Calculated properties

According to DFT-r2SCAN, orthorhombic NbCrMo4 [Cmmm, orthorhombic] has a ρ_calc of 9.558 g/cm^3, a mean nearest-neighbor separation of 2.708 Å, a lattice constant a of 4.421 Å, a lattice parameter b of 9.391 Å, a lattice parameter c of 4.424 Å and a mean distance between the chromium site and the 8 closest atoms of 2.709 Å.